First-principles data

BaZnO2 (barium zincate) (P3_121), (01-12) slab by r2SCAN+rVV10 -> surface energy σ 1.00 J/m²
LuMn6AlGe5 (lutetium manganese aluminum germanide) (P-6m2), (11-20) slab by DFT-r2SCAN -> surface energy σ 1.41 J/m²
LiTaO2 (lithium tantalum oxide) (P6_3/mmc), (0001) slab by DFT-r2SCAN (remark: may be polar) -> surface energy σ 2.17 J/m²
intermetallic Mg5Ag3 (I4/mcm), (211) slab by DFT-r2SCAN -> surface energy σ 0.94 J/m²
Cd3AsCl3 (Pnma), (001) slab by r2SCAN+rVV10 (remark: perhaps lowered by a distortion) -> surface energy σ 0.53 J/m²
intermetallic Y2CuSn6 (Cmmm), (151) slab by DFT-r2SCAN -> surface energy σ 0.81 J/m²
intermetallic TaNb12In3 (Pmmm), (114) slab by DFT-r2SCAN -> surface energy σ 2.18 J/m²
TaVB3 (tantalum vanadium boride) (Cmcm), (131) slab by DFT-r2SCAN -> surface energy σ 2.63 J/m²